DFT results

Formula, Symmetry, Case, experiment, Method, Result
Zn₂WCs₂As₄, P4₂/mcm, -, -, r²SCAN+rVV10, bulk modulus 34 GPa
paramelaconite (Cu₄O₃), -, -, "density = 6.04 g/cm³ (paramelaconite, tetragonal)", r²SCAN+rVV10, density 6.13 g/cm³; energy above competing phases 15 meV/atom; cohesive energy 4.24 eV/atom
HfSiO₄, I4₁/amd, -, -, r²SCAN, magnetic moment 0.00 μB/atom
Sr2ZnSi3, Fmmm, -, -, r²SCAN, formation energy -0.51 eV/atom
CdPt₂La₄As₃, P3m1, -, -, r²SCAN, shear modulus 11 GPa; Young's modulus 31 GPa
LuLiK₂P₂, Ibam, -, -, HSEsol, formation energy -0.87 eV/atom
CoIBr, I2₁2₁2₁, -, -, r²SCANh, formation energy -0.68 eV/atom
Rh₂Ni₄Hf₅As₆, P1, -, -, r²SCAN, volume 17.7 Å³/atom
MnNaO₂, P2₁/c, -, -, r²SCAN+U+rVV10, formation energy -2.02 eV/atom
MnCl2, Pnma, -, -, r²SCAN+U+rVV10, largest altermagnetic splitting 0.07 eV; mean altermagnetic splitting 0.006 eV; lead of the best altermagnetic order over the best other 2.2 meV per magnetic atom
Pd₂MgGd, Fm3̄m, compare: mixture, -, LDA, volume in LDA 18.13 Å³ per atom; formation energy in LDA -0.746 eV per atom; largest moment on an atom in LDA 6.93 μB
PdLu₂P₂, P6₃/mmc, -, -, r²SCAN, density 8.90 g/cm³; energy above competing phases 64 meV/atom; cohesive energy 5.37 eV/atom; states at Fermi level 0.30 per eV per atom
Ru₂Ga₂Cu₃CaO₁₂, C2/m, -, -, r²SCAN, formation energy -1.49 eV/atom
Al₃AgNi₂Sc₃, P6̄2m, -, -, r²SCAN, shear modulus 51 GPa; Young's modulus 132 GPa
orthorhombic CrLaO₃, -, -, "density = 6770 kg/m³ (298 K, from lattice constants)", GGA-PBE, density 6.66 g/cm³; energy above competing phases -77 meV/atom; cohesive energy 6.32 eV/atom
Ni2Be5, P6/mmm, -, -, r²SCAN, shear modulus 98 GPa; Young's modulus 244 GPa
ordered Ba₀.₂Sr₀.₈O, I4/mmm, -, -, HSE, calculated band gap 3.65 eV
Na2ZnS2, Ibam, -, -, HSEsol, volume 20.6 Å³/atom
KCoH8, I-4m2, -, -, r²SCAN, formation energy -0.04 eV/atom
PdHgI₃, P1̄, -, -, vdW-DF3-opt2, volume 33.8 Å³/atom
In₉Co₂Ba, P6/mmm, -, -, r²SCAN, magnetic moment 0.00 μB/atom
AgTl₂BS₃, R3, -, -, r²SCAN+rVV10, magnetic moment 0.00 μB/atom
Pt₃Ir₃Fe₄Mn₂, P4/mmm, -, -, GGA-PBE, volume 13.8 Å³/atom
cubic antiperovskite BiBa₃N, -, -, -, r²SCAN, volume 34.1 Å³/atom